Simulation summary

## diamond-cubic Ge, Sb–vacancy pair, at the measured lattice, charge 0, spin 1/2, about Cs symmetry, nucleus: Sb with 3 Ge at 2.64 to 2.66 Å, part of the defect, 3.56 Å from the atom with the most spin
DD-PBE0 on HSE06 geometries results
¹²¹Sb NQCC: 189 MHz
integrated spin magnetization in the atom's Voronoi volume: 0.013 electrons

## rutile SnO2 (P4_2/mnm), complex of a substitutional Sb impurity at the Sn site and a substitutional In impurity at the Sn site, charge +1, spin 1/2, about Cs symmetry, nucleus: Sb with 6 O at 1.96 to 2.01 Å, part of the defect, 5.08 Å from the atom with the most spin
r2SCAN on HSE06 geometries results
¹²¹Sb NQCC: 59.2 MHz
integrated spin magnetization in the atom's Voronoi volume: 0.000 electrons